Computed values

| Compound | System | Method | Mean electron mass [m_e] |
|---|---|---|---|
| Mo$_2$SeS$_3$ | 2D sheet | DFT (LDA) | 0.52 |